Calculated properties

- VMoP2(10-10) surface [P-3m1], 10.9 Å film: DFT-PBEsol surface energy γ 1.9 J m⁻²
- Mg5ZnGa4 [P4/mmm], (110) surface, 7.0 Å film: DFT (LDA) (remark: doubtful: it includes the strain energy of another functional's geometry) surface energy γ 0.9 J m⁻²
- CuSbTe [Pnma], (010) surface, 8.6 Å film: HSEsol (remark: doubtful: it includes the strain energy of another functional's geometry) surface energy γ 0.5 J m⁻²
- Sc2CoAl3 [P63/mmc], (10-10) surface, 4.5 Å film: MACE-MPA-0 (machine-learned potential) surface energy γ 1.4 J m⁻²
- YNiAl3(001) surface [Pnma], 15.8 Å film: DFT-r2SCAN surface energy γ 1.8 J m⁻²
- SrH4N2(001) surface [I4_1/amd], 8.2 Å film: DFT-HSE06 surface energy γ 0.4 J m⁻²
- K2SCl4Br2(101) surface [I4/m], 22.7 Å film: DFT-HSE06 surface energy γ 0.1 J m⁻²
- YRe4Si2(001) surface [P4_2/mnm], 10.3 Å film: HSE12s (remark: doubtful: it includes the strain energy of another functional's geometry) surface energy γ 3.1 J m⁻²
- MoPd2Ge3 [Pmc21], (110) surface, 10.0 Å film: PET-OMat-S (machine-learned potential) surface energy γ 1.2 J m⁻²
- fluorite NpO2(111) surface, 12.3 Å film: DFT-HSE06 (remark: doubtful: it includes the strain energy of another functional's geometry) surface energy γ 0.8 J m⁻²
- HfCrN(100) surface [P4/nmm], 9.3 Å film: MS1 (remark: doubtful: it includes the strain energy of another functional's geometry) surface energy γ 2.7 J m⁻²
- AgInGeO4(100) surface [I-4], 10.8 Å film: DFT-r2SCAN surface energy γ 0.8 J m⁻²
- FePTe(001) surface [P2_1/c], 13.7 Å film: DFT (LDA) (remark: doubtful: it includes the strain energy of another functional's geometry) surface energy γ 1.4 J m⁻²
- Pd4Au5 [I4/mmm], (100) surface, 4.3 Å film: EAM (force field) surface energy γ 1.5 J m⁻²
- 4H-Ag(10-11) surface [P6_3/mmc], 6.6 Å film: MS-PBEl (remark: doubtful: it includes the strain energy of another functional's geometry) surface energy γ 0.9 J m⁻² [expt.: Ag (Fm-3m): mean surface energy 1.14 J/m² (crystal-vapour)]
- MgZn4Se5(100) surface [I-4], 4.5 Å film: BEEF-vdW (remark: doubtful: it includes the strain energy of another functional's geometry) surface energy γ 0.6 J m⁻²
- Ni5As2(010) surface [Ibam], 11.2 Å film: DFT (LDA) (remark: doubtful: it includes the strain energy of another functional's geometry) surface energy γ 2.1 J m⁻²
- Ta4W5 [I4/mmm], (101) surface, 6.1 Å film: EAM (force field) surface energy γ 2.7 J m⁻²
- Ru5GeSi4 [P4/mmm], (110) surface, 4.1 Å film: PET-OMAD-S (machine-learned potential) surface energy γ 1.8 J m⁻²
- W2RuIr4Cu(11-20) surface [P3m1], 5.5 Å film: DFT-PBEsol surface energy γ 3.3 J m⁻²
- CaCu4Zn4(101) surface [I4/m], 3.8 Å film: DFT-HSE06 (remark: doubtful: it includes the strain energy of another functional's geometry) surface energy γ 1.0 J m⁻²
- CaAu2GaGe(100) surface [P4/nmm], 6.4 Å film: DFT-PBEsol surface energy γ 0.9 J m⁻²
- IrGeP(110) surface [Pmn2_1], 10.1 Å film: HISS surface energy γ 1.7 J m⁻²
- NbW2Mo [F-43m], (110) surface, 9.0 Å film: MACE-MPA-0 (machine-learned potential) surface energy γ 2.9 J m⁻²